DFT results

Within WC, In3GaN4 [P63mc] (+2% biaxial strain in the (10-10) plane) is found to have a calculated band gap E_g of 0.00 eV.
Within optB88-vdW, HfNiGeSi [Pm] is found to have a calculated band gap E_g of 0.00 eV.